Sc3InN4 (I4/mmm), at 1.5 GPa
functional: evGW@r²SCAN
calculated band gap: 1.94 eV

GeSbSe3 (R-3)
functional: HSE06+D3(BJ)
calculated band gap: 0.37 eV

TaNbW₈Mo₂ (Cm, #8)
functional: DFT-HSE06
calculated band gap: 0.00 eV

white P (P-1)
functional: DD-r²SCANH
calculated band gap: 4.37 eV
measured: band gap 1.9 eV (fibrous red phosphorus)

W₂ZnO₄ (Fd-3m, #227)
functional: DFT-PBEsol
calculated band gap: 0.00 eV

Ag₂SbAlS₄ (I-4, #82)
functional: BEEF-vdW
calculated band gap: 1.43 eV

Hg₂GeSiAs₄ (I-4, #82), -1% strain applied along the [001] axis
functional: revTPSS
calculated band gap: 0.00 eV

BaMgAuGa₂ (Imm2, #44)
functional: vdW-DF2
calculated band gap: 0.00 eV